Sr2ZnS3 in Pnma, orthorhombic, Bi_Zn defect, 1 in 8 by r2SCAN+SOC (remark: doubtful: it includes the strain energy of another functional's geometry) => substitution energy 3.85 eV
Na4BrI3 in Pm-3m, cubic, V_Br^0 defect, 32-atom cell by HSE06 hybrid DFT => calculated widest gap near the Fermi level 3.787 eV, calculated gap between filled and empty levels 0.339 eV, net spin moment of the cell 1 μB, largest spin moment on one atom 0.008 μB
HoPO4 in I41/amd, (110) surface, 4.9 Å film by r2SCAN+SOC (remark: doubtful: it includes the strain energy of another functional's geometry) => surface energy 0.74 J/m2
BaSrRu2O6 in I-42m, Sb substituting for Ru, 1 in 6 by r2SCAN+D3(BJ) => density of states within about 0.4 eV of the Fermi level 0.258 states/eV per atom, spin polarisation near the Fermi level -70.91 %, net spin moment of the cell 9.004 μB, largest spin moment on one atom 1.205 μB
Bi2Se2ClI in P3m1, trigonal by DFT-LDA => calculated widest gap near the Fermi level 0.924 eV, calculated gap between filled and empty levels 0.924 eV
Cu2SnCl6 in R3, rhombohedral, I_Cl defect (site 2 of 2), 1 in 24 by optPBE-vdW => substitution energy 0.64 eV
Cs2Pd3S4 in Fmmm, (110) surface, 10.8 Å film by DFT (PBEsol) (remark: doubtful: a missing or small moment may come from starting with too little spin, or none) => calculated band gap 0.00 eV
Be7FeCu8 in Fd-3m, cubic, far pair by r2SCAN meta-GGA => shortest distance between the two Fe atoms 4.694 Å
Hf3SnSSe7 in P3m1, trigonal, Sn_Hf^0 defect (site 3 of 3), 36-atom cell by EV93 => calculated widest gap near the Fermi level 0.334 eV, calculated gap between filled and empty levels 0.334 eV
(001) ScGe3 surface in Cmcm, orthorhombic, 9.5 Å film by DFT-LDA (remark: doubtful: it includes the strain energy of another functional's geometry) => surface energy 1.31 J/m2
GaAl3As4 in R3m, rhombohedral by HSE06 hybrid DFT => calculated widest gap near the Fermi level 1.912 eV, calculated gap between filled and empty levels 1.912 eV; vs experiment: Ga0.25Al0.75As (alloy, F-43m): band gap = 2.0 eV (300 K, indirect, Schottky barrier photoresponse)
Ti2SiAsTe2 in P-4m2, sheet, 1 layer by DFT-LDA => energy of formation -0.67 eV/atom
(100) YNi2SiP surface in I4mm, tetragonal, 7.7 Å film by HSE06 hybrid DFT => calculated band gap 0.00 eV
(100) Pt8Ge surface in I4/mmm, tetragonal, 8.3 Å film by HSE06 hybrid DFT => calculated band gap 0.00 eV
MgHOF in Pnma, orthorhombic, N_O defect, 1 in 8 by HSE06+SOC => calculated widest gap near the Fermi level 2.895 eV, calculated gap between filled and empty levels 2.895 eV, net spin moment of the cell 1 μB, largest spin moment on one atom 0.588 μB, largest orbital moment on one atom, in size 0.004 μB
(100) BaPt2Al2 surface in P4/nmm, tetragonal, 11.1 Å film by HSE03+SOC (remark: doubtful: it includes the strain energy of another functional's geometry) => surface energy 0.84 J/m2
Co3Cu2Al2 in R3m, rhombohedral by EAM (force field) => volume 12.7 Å³/atom
Ba3CaZn4Sn4 in C2/m, monoclinic by BEEF-vdW (remark: doubtful: it includes the strain energy of another functional's geometry) => energy of mixing from CaZnSn and BaZnSn in the P63mc structure 18.46 meV/atom
La2Pt3As in Fmmm, P substituting for As, 1 in 6 by HSEsol => density of states within about 0.4 eV of the Fermi level 0.350 states/eV per atom
ScNiAl2 in Cmcm, (001) surface, 16.6 Å film by DFT-LDA (remark: doubtful: it includes the strain energy of another functional's geometry) => surface energy 2.18 J/m2
Nb3CrFe8 in Cm, Au substituting for Fe (site 1 of 4), 1 in 24 by PET-OMat-S (machine-learned potential) => substitution energy 0.64 eV
ScNbO4 in C2/c by HSE06 hybrid DFT => lattice constant a 6.803 Å, lattice constant b 10.57 Å, lattice constant c 4.932 Å, density 5.115 g/cm³, mean distance to the nearest neighbour 1.919 Å, β of the conventional cell 132.3 °
Cr3Rh5 in Amm2, orthorhombic by optB86b-vdW (remark: doubtful: the result may owe much to the strain of another method's geometry) => density of states within about 0.4 eV of the Fermi level 1.211 states/eV per atom
(001) TiVSn surface in I4/mmm, tetragonal, 7.1 Å film by r2SCAN meta-GGA => work function 4.22 eV